Computed values

When a C atom (bonded to H and 2 C; one of 4 alike) of intact adsorbed benzotriazole on bare anatase TiO2(101) (coverage 0.86 per nm²) is calculated with r²SCAN ΔSCF on r²SCAN+rVV10 geometries (remark: not checked against measurements), the core-level C 1s binding-energy shift (relative to C bonded to H and 2 C in gaseous benzotriazole, a mean over 4 such atoms) is -0.16 eV, the initial-state part of the C 1s shift (relative to C bonded to H and 2 C in gaseous benzotriazole, a mean over 4 such atoms) is 0.77 eV and the final-state (screening) part of the C 1s shift (relative to C bonded to H and 2 C in gaseous benzotriazole, a mean over 4 such atoms) is -0.93 eV.
We ran optB86b-vdW on r²SCAN geometries on Os migration by the vacancy mechanism in Ti2AlN (space group P63/mmc) (on Al's site, paired with a vacancy of Al) (remark: the same calculation in r2SCAN missed its lab check) and found that its Q at fixed vacancy concentration is 0.93 eV.
We ran LAK on r²SCAN geometries on an O atom (bonded to 3 In; 3.42 Å from the defect) at interstitial H (charge -1; as H on metal; nearest metals Ga at 1.6 Å, Zn at 1.8 Å, In at 2.5 Å, Zn at 2.7 Å and Ga at 3.1 Å) in amorphous InGaZnO_x (In/Ga/Zn molar ratio 4/1/1) (remark: such values missed their lab check; a learned potential made the glass; usually not the lowest form at this charge; includes a lasting rearrangement of the glass) and found that its C_Q (e²qQ/h) of ¹⁷O is 4.91 MHz.
We ran r2SCAN on an O atom (bonded to 3 In and 1 Ga; 3.79 Å from the defect) at interstitial H (charge +1; as a hydroxyl; nearest metals In at 2.5 Å, In at 2.5 Å, Ga at 2.5 Å, Ga at 2.5 Å and In at 2.9 Å) in amorphous InGaZnO_x (In/Ga/Zn molar ratio 2/1/1) (remark: such values missed their lab check; a learned potential made the glass) and found that its C_Q (e²qQ/h) of ¹⁷O is 2.78 MHz and its EFG asymmetry parameter η is 0.33.
We ran r2SCAN on Al on Zr's site next to Ti on Hf's site in HfZrO4 (space group Pc) (an ordered alloy, in its lowest form at each charge) (remark: the pair may not be bound; the supercell may bias an open shell's anisotropy; not checked against measurements) and found that its strain derivative of the defect formation energy, dE_f/dε, for biaxial tension in the (001) plane, q = -3, E<sub>F</sub> at the VBM is 4 meV/% and its strain derivative of the defect formation energy under uniaxial tension along [100], charge state -3, Fermi level at the VBM is 12 meV/%.
We ran r2SCAN on N on O's site next to Na on Zn's site in wurtzite ZnO (space group P63mc) (charge +4, C1 symmetry, local vibrational mode: the 2nd highest of 5 found about its light atoms, mainly a stretch of O-N) (remark: its lab check passed, but had no case like this; further local modes may be missing) and found that its harmonic vibrational wavenumber is 1250 cm^-1, its localised-mode wavenumber in the harmonic approximation for ¹⁵N rather than ¹⁴N on the defect's N site is 1224 cm^-1 and its harmonic wavenumber after ¹⁶O → ¹⁸O isotopic substitution of one oxygen atom 1.27 Å from the defect's nitrogen is 1226 cm^-1.
We ran HSE06 + transition-state theory with r²SCAN prefactors on interstitial H in amorphous In-Ga oxide (In:Ga = 1:1) (180-atom sample no. 8) (remark: a learned potential made the glass; the activation energy is too high, to judge by measurements) and found that its log10 of the diffusion pre-exponential factor D<sub>0</sub> in cm²/s, charge state +1, 100 to 400 °C is -1.0.
We ran harmonic transition-state theory on optB88-vdW//rev-vdW-DF2 on the reaction CH2C(C)CH* → CH2CC* + CH* on Al/Cu-terminated θ-CuAl2(101) (remark: the same calculation in rev-vdW-DF2 missed its lab check on barriers) and found that its log10 of the forward rate constant in s⁻¹ at 200 °C is -1.9, its log10 of the forward rate constant in s⁻¹ at 300 °C is 0.8, its log10 of the forward rate constant in s⁻¹ at 400 °C is 2.7 and its lg(k<sub>rev</sub>/s⁻¹) at 300 °C, site-normalised, unit coverages is 5.6.
We ran r2SCAN on an O atom (bonded to 2 In and 2 Ga; 1.59 Å from the defect) at an O vacancy (charge +2; the missing O was bonded to 2 In and 1 Ga; nearest metals Ga at 1.7 Å, In at 2.1 Å, In at 2.3 Å, In at 3.2 Å and Ga at 3.3 Å) in amorphous In-Ga-Zn oxide (In:Ga:Zn = 3:1:1) (remark: such values missed their lab check; a learned potential made the glass) and found that its C_Q (e²qQ/h) of ¹⁷O is -2.77 MHz and its EFG asymmetry parameter η is 0.73.
When Li<sub>Ga</sub>–Si<sub>Ga</sub> in β-Ga<sub>2</sub>O<sub>3</sub> (charge -1, at a 4-fold site of Ga and a 6-fold site of Ga, C1 symmetry, local vibrational mode: the 2nd highest of 4, mainly a stretch of O-Si) is calculated with r2SCAN, the fraction of the mode's kinetic energy on one O atom 1.66 Å from the defect Si atom is 0.39, the kinetic energy distribution (KED) fraction for the Si atom in the defect is 0.34 and the fraction of the mode's kinetic energy on one O atom 1.67 Å from the defect Si atom is 0.09.
When an O atom (bonded to 2 In and 2 Ga at 1.90 to 2.22 Å) in amorphous indium gallium oxide with an atomic In:Ga ratio of 2:1 (defect-free, quenched sample 4) is calculated with r2SCAN (remark: such values missed their lab check; a learned potential made the glass), the C_Q (e²qQ/h) of ¹⁷O is 1.46 MHz and the EFG asymmetry parameter η is 0.48.
We ran HISS on a V_O carrying 2 extra F atoms near the HfO<sub>2</sub>/Ge(001) heterointerface (0.4 Å into the amorphous HfO2 from interface 1, the upper (001) face of Ge against HfO2) (remark: one site in one model; one charge is only metastable; includes a wider rearrangement of the stack; the same calculation in HSE06 missed its lab check) and found that its (0/-1) charge transition level above the Ge VBM is 1.29 eV and its (0/-2) charge transition level above the Ge VBM is 1.09 eV.